DFT results

| crystal | symmetry | case | method | IP [eV] | measured |
|---|---|---|---|---|---|
| La2AsSb | P63/mmc | (11-20) surface, 6.6 Å film | DFT-HSE06 | 3.72 | - |
| MgHgS2(11-20) | R-3m | film thickness 5.9 Å | TASK | 5.67 | - |
| Cd2OSe(100) | Pnma | film thickness 12.0 Å | DFT-HSE06 | 5.41 | - |
| In4AlPSb4(100) | Imm2 | film thickness 4.4 Å | DFT-HSE06 | 5.38 | - |
| bismuth oxyselenide(100) | C2/c | film thickness 4.1 Å | HISS+SOC | 5.44 | Bi2O2Se (I4/mmm): ionisation energy 5.1 eV (n-type, valence band level) |
| AgCdGaTe3(010) | Cm | film thickness 4.4 Å | HISS+SOC | 5.85 | - |
| Pb3Sn2SSe4(100) | I4/mmm | film thickness 8.5 Å | optPBE-vdW | 4.66 | - |
| KLi2F3 | I4/mmm | (100) surface, 5.6 Å film | DFT-r2SCAN | 7.40 | - |
| CdGeTeO6(11-20) | P312 | film thickness 5.1 Å | r2SCAN+rVV10 | 7.71 | - |
| YZnPS | R-3m | freestanding sheet, 1 ML | DFT (LDA) | 6.30 | - |
| MgInBr3(010) | Pnma | film thickness 3.9 Å | DFT-PBEsol | 6.08 | - |
| beta-SrHN(010) | - | film thickness 9.7 Å | vdW-DF-cx | 2.95 | - |